DFT results

SiMe3(NMe2) adsorbed on GaAs(110), with one OH on each top Ga and one H on each top As, not dissociated, surface concentration 0.74E14 cm-2
functional: r2SCAN+rVV10
remark: the surface is metastable, as it has a lower form; at best metastable, as a reacted form is lower in r2SCAN+rVV10
shortest H-bond distance r(H···N), surface O-H donor: 1.83 angstrom
largest adsorption-induced change in Si-N bond length: 0.017 angstrom
largest adsorption-induced change in C-N bond length: 0.013 angstrom
largest adsorption-induced change in Si-C bond length: -0.012 angstrom

O3 adsorbed on amorphous Ta2O5 with 4.7 OH per nm², coverage 0.79 per nm², intact
functional: r2SCAN+rVV10
remark: the gap nearly closes, so it's sensitive to the cell and method; one small patch, and a learned potential made the glass; the surface is metastable, as it has a lower form
smallest H-acceptor separation among surface-donated O-H···O hydrogen bonds: 1.97 angstrom
largest O-O bond length change upon adsorption: 0.006 angstrom